Calculated properties

At the r²SCAN level, Lu₃TlN [No. 221] shows a per-atom electron population of the occupied Tl(6p) states of 2.5, a barycentre of the filled part of the Tl 6p band referenced to the Fermi energy of -2.44 eV, a per-atom electron population of the occupied N(2p) states of 4.1 and a barycentre of the filled part of the N 2p band referenced to the Fermi energy of -4.77 eV.